Calculated properties

Crystal; System; Method; Remark; Integrated s spin density within the atom's PAW sphere [electrons]; p spin population ρp inside the atom's PAW sphere [electrons]
non-crystalline InGaZnO4; "O atom (neighbours Ga at 1.84 Å (which has 4 O), Zn at 2.06 Å (5 O), In at 2.10 Å (5 O); 3.33 Å from the defect) at an O vacancy (charge +1; the missing O was bonded to 3 In and 1 Zn; nearest metals Zn at 1.8 Å, In at 2.2 Å, In at 2.4 Å, In at 2.5 Å and Zn at 3.0 Å)"; r²SCAN; "a learned potential made the glass; this form is never the stable one in HSE06"; 0.004; 0.050